Calculated properties

Compound  Symmetry  Case  Method  Result
In3Al2NAs4  R3m  -  PET-OMAD-S (machine-learned potential)  lowest optical phonon at the zone centre (negative if imaginary) 31.10 cm⁻¹
rhombohedral SnSc$_2$P  R$\bar{3}$m, #166  -  HSE06  lowest optical phonon at the zone centre (negative if imaginary) 104.3 cm⁻¹
RuNiZnGa  F-43m  -  PBEsol  lowest optical phonon at the zone centre (negative if imaginary) 191.5 cm⁻¹; electron-phonon coupling constant λ 0.108; electrons' mean free path at 300 K 22.16 nm
BePbPAs  I212121  -  PBEsol  lowest optical phonon at the zone centre (negative if imaginary) 60.73 cm⁻¹
B3AlNSb3  R3m  -  r2SCAN  lowest optical phonon at the zone centre (negative if imaginary) -367.5 cm⁻¹
C3IN  P21/m  -  HSE06+D3  lowest optical phonon at the zone centre (negative if imaginary) 21.91 cm⁻¹
tetragonal CaCo$_2$SiPb  I4mm, #107  -  MACE-MPA-0 (machine-learned potential)  lowest optical phonon at the zone centre (negative if imaginary) 97.01 cm⁻¹
H4SnNCl3  R3  -  HSE06+D3  lowest optical phonon at the zone centre (negative if imaginary) 49.02 cm⁻¹
tetragonal Al$_3$AgP$_2$Te$_2$  P$\bar{4}$m2, #115  -  PET-MAD-S 1.6 (machine-learned potential)  lowest optical phonon at the zone centre (negative if imaginary) 33.09 cm⁻¹; mean lattice thermal conductivity at 300 K 3.325 W/(m K); lattice thermal conductivity across the c axis at 300 K 4.501 W/(m K); lattice thermal conductivity along the c axis at 300 K 0.971 W/(m K); mean lattice thermal conductivity at 300 K with a single isotope of each element 3.347 W/(m K)
A15 PtV$_3$  Pm$\bar{3}$n, #223  under uniaxial strain of +1.5% in the [110] direction  MEAM (force field)  lowest optical phonon at the zone centre (negative if imaginary) 101.0 cm⁻¹
orthorhombic MoYN$_3$  Cmcm, #63  -  PBEsol  lowest optical phonon at the zone centre (negative if imaginary) 90.32 cm⁻¹
monoclinic Co$_2$SbAsS$_2$  P2$_1$, #4  under uniaxial strain of +2% in the [001] direction  HSE06  lowest optical phonon at the zone centre (negative if imaginary) 131.1 cm⁻¹